{"compound": "HfSnSSe₃", "space_group": "No. 156", "method": "PBE+D3(BJ)", "average electron effective mass [m₀]": 0.39}
{"compound": "AlBN₂", "space_group": "No. 187", "system": "at 2 GPa", "method": "DFT (r2SCAN)", "average electron effective mass [m₀]": 0.72}
{"compound": "ScInO₃", "space_group": "No. 161", "method": "DFT (r2SCAN)", "average electron effective mass [m₀]": 0.40}
{"compound": "Y₂HfTiO₇", "space_group": "No. 8", "system": "-2% biaxial strain in the (010) plane", "method": "LDA+U", "average electron effective mass [m₀]": 2.24}
{"compound": "AuLi2AsS4", "space_group": "P-42m", "method": "DFT (LDA)", "remark": "doubtful: the gap is so narrow that the bands may be inverted", "average electron effective mass [m₀]": 0.52}
{"compound": "GaAl₂Sb₃", "space_group": "No. 9", "method": "PBEsol+D3(BJ)", "remark": "doubtful", "average electron effective mass [m₀]": 0.16}
{"compound": "Rh2O3(III)-type indium sesquioxide", "system": "+2.25% shear strain between [100] and [001]", "experiment": "unstrained In2O3 (Ia-3): electron mass = 0.3 m_e (density-of-states)", "method": "DFT (r2SCAN)", "average electron effective mass [m₀]": 0.18}
{"compound": "GeSi₂O₆", "space_group": "No. 21", "method": "GLLB-SC", "average electron effective mass [m₀]": 0.61}